GGA-PBEsol predicts that Bi3Sb [Cm] (remark: doubtful) has an average DOS within approximately ±0.2 eV of the Fermi level of 0.097 states/eV per atom.